Calculated properties

| Formula | Space group | Method | Magnetization M [μB/atom] |
|---|---|---|---|
| Ta2NbN5 | #63 | DFT-r2SCAN | 0.0 |